With B3LYP-D4/C-PCM with 12 explicit outer waters, we obtain for aqueous [Mn(C3H4N2)(OH)(H2O)4]⁺ (octahedral, sextet, ligand bound by 1 ring N, protonated at ring N; ligand, in any protonation state: imidazole) a mean manganese–ring nitrogen bond length of 2.213 Å, a d_avg(Mn–OH) of 2.123 Å, a mean Mn–O(aqua) distance of 2.281 Å, a number of solute–outer water hydrogen bonds with the solute as donor of 8 and a total number of HBs accepted from the outer solvating waters of 5.